* TaMn(100) surface (Cmmm), 8.0 Å thick film: PBE work function φ 3.57 eV
* MnNiTe2(10-10) surface (P-3m1), 13.9 Å thick film: PBEsol work function φ 4.67 eV
* HfNbO4(001) surface (P21/c), 8.0 Å thick film: LDA work function φ 3.90 eV
* MnNiSeTe(11-20) surface (P3m1), 5.8 Å thick film: PBE work function φ 4.92 eV
* Ge2SSe, Se_{Ge}⁰ center (next to 1 S and 2 Se) in a sheet, supercell size: 32 atoms: PBEsol work function φ 4.16 eV
* AuCuAl4(110) surface (Cmme), 8.8 Å thick film: LDA work function φ 4.54 eV
* AgAuCuSn (P3m1), (11-20) surface, 6.3 Å film: r²SCAN work function φ 4.35 eV
* RuNiAl2(110) surface (P4/mmm), 8.4 Å thick film: PBE work function φ 4.79 eV
* IrPd2 (Cmmm), (010) surface, 11.6 Å film: PBEsol work function φ 5.45 eV
* GaInN2 (R-3m), (10-10) surface, 3.6 Å film: PBEsol work function φ 5.35 eV
* Co2B (dicobalt boride) (I4/mcm), (101) slab, 6.4 Å thick film: optB88-vdW work function φ 4.73 eV
* Pt2Se3Te (P3m1), nanosheet, layer count 3: LDA (remark: doubtful) work function φ 5.08 eV